Calculated properties

mBEEF predicts that a nanosheet of ordered Hf0.5Zr0.5S0.5Se1.5 (space group Cm) (1-layer) has a CBM depth below vacuum of 5.25 eV.
hybrid DFT (HSE06) gives the (010) surface plane of MgCdZnTe3 (space group Cm) (4.5 Å thick film) a computed Eg of 3.19 eV.
hybrid DFT (HSE06) predicts that a neutral chlorine vacancy (V_Cl) in CsCaSbCl6 (space group P312) (supercell size: 27 atoms) has a computed largest gap near EF of 2.023 eV, a computed energy gap between occupied and unoccupied states of 2.023 eV, a net spin magnetic moment per cell of 1 μ_B and a largest on-site spin moment of 0.409 μ_B.
DFT (PBEsol) gives a neutral B-on-Ga antisite in YRu2Ga2B (space group P4/mmm) (24-atom cell, from the pure elements) a ΔEf of 1.10 eV.
BLYP predicts that silver-site indium (In_Ag) in silver(III) oxide (space group Fdd2) (1-in-12 replacement) has a computed largest gap near EF of 0.221 eV and a computed energy gap between occupied and unoccupied states of 0.221 eV.
hybrid DFT (HSE06) predicts that the (100) surface plane of CoPd3 (space group I4/mmm) (7.6 Å thick film) has a work function of 4.72 eV.
GFN1-xTB (tight binding) gives ordered Sn0.5Si0.3Ge0.2 (space group Cm) a cell volume per atom of 27.5 Å3/atom.
DFT (LDA) predicts that the (100) surface plane of Ti6CoCu (space group I4/mmm) (8.4 Å thick film) has a work function of 3.54 eV.